Computed values

According to PBEsol + defect scattering theory, one added atom of sulfur in Co1 Si2 (Fm-3m) (in a Co site, the original Co pushed off it) (remark: not checked against measurements; less reliable, as a host atom has left its site; probably only metastable against splitting into two defects) has a residual resistivity in the dilute limit of 21.1 μΩ cm per at.%.
At the LAK on r2SCAN geometries level, a Ga atom (bonded to 5 O; to 4 O without the defect; 2.45 Å from the defect) at interstitial H (charge -1; as a hydroxyl; nearest metals Ga at 2.4 Å, Ga at 2.5 Å, Ga at 2.5 Å, Ga at 2.7 Å and Ga at 2.9 Å) in a-GaZnO (Ga:Zn = 5:1) (remark: such values missed their lab check; a learned potential made the glass; metals trap two of the electrons; includes a lasting rearrangement of the glass) shows a quadrupole coupling C_Q of ⁷¹Ga of 13.5 MHz.
According to PBEsol (partly with r2SCAN force constants) + T-matrix, Ti in an interstitial position in cubic BN (charge-neutral) (remark: not checked against measurements; from a small supercell, whose images affect the defect strongly) has a lowest resonant phonon-scattering frequency (sharp or broad, from the scattering phase shifts) of 8.3 THz.
At the r2SCAN+rVV10 on r2SCAN geometries level, interstitial Sb in amorphous La<sub>2</sub>O<sub>3</sub> (q = +1, midgap Fermi level, mean over the most stable site in each supercell) (remark: not checked against measurements; a learned potential made the glass; the glass settled further in some cells) shows a solution energy (against bulk Sb) of -0.08 eV and a solution energy (against a free Sb atom) of -2.87 eV.
At the r2SCAN level, an O atom (bonded to 3 Ga; 3.98 Å from the defect) at an O vacancy with one H 2.7 Å away (charge -1; as H on metal; the missing O was bonded to 1 In and 2 Zn; the metals nearest to the vacant site are Zn at 1.2 Å, Zn at 1.8 Å, In at 2.3 Å, Ga at 2.9 Å and Ga at 2.9 Å) in amorphous InGaZnO4 (remark: such values missed their lab check; a learned potential made the glass; metals trap two of the electrons, and in HSE06 such forms are almost never as stable as charge +1) shows a quadrupole coupling C_Q of ¹⁷O of 4.87 MHz and a field-gradient asymmetry η of 0.35.
According to RPBE//rev-vdW-DF2, the reaction AlH(CH3)2* → Al(CH3)2* + H* on Al/Ni-terminated NiAl(110) precovered with 1.2 iPr-amd per nm² (1.64 nm² cell, iPr-amd: N,N'-diisopropylacetamidinate) has an activation barrier from the adsorbed reactant of 0.09 eV, a reverse activation barrier from the separately adsorbed products of 0.21 eV and an energy of the transition state relative to the gas-phase reactant of -0.53 eV.
According to r2SCAN, an O vacancy with added NH near the interface of amorphous Al<sub>2</sub>O<sub>3</sub> on amorphous InGaZnO<sub>4</sub> (1.5 Å from interface 1 on the amorphous InGaZnO<sub>4</sub> side) (remark: one site in one model; a nearby site is lower; a lower state of another sort isn't counted; a lower structure may be missing; the passivant doesn't stay bonded at the defect; includes a wider rearrangement of the stack; an unsure charge correction; not checked against measurements) has a passivation reaction energy (negative if exothermic) exchanging atoms with N2 molecules and H2 molecules (Fermi level at mid-gap of amorphous InGaZnO4) of 0.17 eV and a passivation reaction energy (negative if exothermic) from NH3, releasing H2 (Fermi level at mid-gap of amorphous InGaZnO4) of 1.16 eV.
At the r2SCAN level, a Ga atom (bonded to 5 O; 3.78 Å from the defect) at an O vacancy holding two H (charge +2; as one H on metal and a hydroxyl; the missing O was bonded to 3 Ga; nearest metals Ga at 1.9 Å, Ga at 1.9 Å, Ga at 3.1 Å, Ga at 3.8 Å and Ga at 3.9 Å) in a-InGaO (In:Ga = 1:5) (remark: not checked against measurements; a learned potential made the glass; without the cell's charged background, about 0.2 eV higher per unit of positive charge; with the core hole its sign may differ) shows an initial-state Ga 1s binding-energy shift (relative to its element's mean in the defect-free film) of 0.27 eV and an initial-state Ga 1s binding-energy shift (relative to the same atom without the defect) of -0.01 eV.
According to r2SCAN, vacancy-mediated Ag diffusion in Nb1 Si2 (P6<sub>2</sub>22) (substituting for Nb, as a complex with a vacant Nb site) (remark: not checked against measurements; an upper bound; activation energies built on it missed their lab check) has a migration barrier (in all three dimensions) of 4.75 eV and a top of the highest hop in which the guest moves (above the lowest guest-vacancy pair) of 3.19 eV.
At the r2SCAN + one-dimensional multiphonon theory with HSE06 coupling level, a defect pair of a vacant O site and C substituting for O in monoclinic Ga<sub>2</sub>O<sub>3</sub> (at O sites with 4 Ga neighbors (average 2.01 Å) and 3 Ga neighbors (average 1.87 Å), spin moment 0 μB in the +2 charge state and 1 μB in the +1 charge state, with the +1 charge state in a metastable structure) (remark: one charge is never the lowest (negative U); one vibration describes it poorly; the host also self-traps holes; the repulsion is overstated; such values missed their lab check badly, and real capture can be far faster) shows a direct multiphonon capture cross-section at 300 K (hole capture at charge +1) of 4.4e-22 cm².
According to harmonic transition-state theory on r2SCAN+rVV10//rev-vdW-DF2, the reaction Ru(dmpd)* → Ru* + dmpd* on Ru(10-15) precovered with 13.3 O per nm² (1.35 nm² cell, dmpd: 2,4-dimethylpentadienyl) (remark: the same calculation in rev-vdW-DF2 missed its lab check on clean surfaces' barriers; the layer rearranges into a higher form than its reference, and a lower one may exist; the surface itself rearranges; the search may have missed a lower arrangement of the layer; only an estimate, as no saddle converged) has a log10 of the backward rate constant in s⁻¹ (300 °C, per site at unit coverages) of -9.5.
According to HSE06 ΔSCF on r2SCAN+rVV10 geometries, a C atom (bonded to 2 H, C and Al; C-C 1.54 Å, C-Al 1.97 Å) of intact adsorbed AlEt2Cl on OH-terminated α-cristobalite SiO<sub>2</sub>(101) bearing 4.9 single Si–OH groups per square nanometer (surface coverage 0.61 nm⁻²) (remark: not checked against measurements) has a core-level C 1s binding-energy shift (relative to C bonded to 2 H, C and Al in gaseous AlEt2Cl) of -0.84 eV.